Calculated properties

At the DFT-r2SCAN level, an In atom (bonded to 6 O; 3.58 Å from the defect) at interstitial H (charge +1; as a hydroxyl; nearest metals Ga at 2.4 Å, In at 2.6 Å, In at 2.7 Å, In at 3.4 Å and In at 3.6 Å) in amorphous In-Ga oxide (In:Ga = 3:1) (remark: not checked against measurements; a learned potential made the glass; without the cell's charged background, about 0.2 eV higher per unit of positive charge; with the core hole its sign may differ) shows an initial-state In 1s core-level shift (CLS) from the mean In binding energy in the defect-free film of -0.08 eV and a defect-induced initial-state shift in the In 1s binding energy of the same atom of 0.08 eV.
According to DFT-r2SCAN, oxygen vacancy with incorporated hydrogen near the interface between amorphous HfO2 and the amorphous InGaZnO4 beneath it (within non-crystalline InGaZnO4, 0.8 Å from interface no. 1) (remark: one site in one model; includes a wider rearrangement of the stack; the passivant doesn't stay bonded at the defect; not checked against measurements) has an energy required to remove the H atom to a free neutral atom at fixed defect charge +1 of 3.90 eV.
At the PBE0-D3(BJ)//ωB97X-D3(BJ) level, the protonolysis reaction SiH2I2(g) + HBr(g) → SiH2BrI(g) + HI(g) (remark: the same calculation in ωB97M-V missed its lab check on activation energies) shows an enthalpy of activation at 298 K (singlet pathway, from separated reactants) of 125.9 kJ mol⁻¹.
According to optB88-vdW//rev-vdW-DF2, the reaction Ir(C2H4)2(acac)* → Ir(C2H4)2* + acac* on Ir(111) precovered with 6.2 CH3 per nm² (1.61 nm² cell, acac: acetylacetonate) (remark: the same calculation in rev-vdW-DF2 missed its lab check on clean surfaces' barriers) has an E_a from the adsorbed reactant of 1.77 eV and a transition-state energy relative to the gas-phase reactant of 0.79 eV.